DFT results

Ba3Nb2S7 (space group I4/mmm) was studied in anisotropic Eliashberg theory in r2SCAN, where its superconducting temperature by anisotropic Eliashberg theory in r2SCAN, with any correction for spin-orbit coupling equals 0.4 K.

Within anisotropic Eliashberg theory in r2SCAN, Ag1 Li8 (space group I4/mmm) (spin-orbit: if heavy) is found to have a superconducting temperature by anisotropic Eliashberg theory in r2SCAN, with any correction for spin-orbit coupling of 0.5 K.

Within anisotropic Eliashberg theory in r2SCAN, SrCu4P3 (space group P4/mmm) is found to have a superconducting temperature by anisotropic Eliashberg theory in r2SCAN, with any correction for spin-orbit coupling of 0.0 K.

Cu1 Ga1 Sr2 (space group R3m) was studied in anisotropic Eliashberg theory in r2SCAN, where its superconducting temperature by anisotropic Eliashberg theory in r2SCAN, with any correction for spin-orbit coupling equals 0.1 K.